DFT results

bare Ge(100), with buckled dimers (p(2×2)), surface Ge atom (bonded to 4 Ge, and to W of the adsorbate; 1.9 Å below the adsorbate-free surface's top heavy atom) beside the adsorbed product of the step WF5* → WF4* + F* (earlier: WF6 dissociates at its bond to F), coverage 0.78 per nm²
functional: r2SCAN ΔSCF on r2SCAN+rVV10 geometries
remark: its lab check passed, but had no case like this; a 3p hole stands in for the 3d one; the product may have lower forms
initial-state contribution to the substrate-referenced germanium 3d5/2 binding-energy shift: -0.21 eV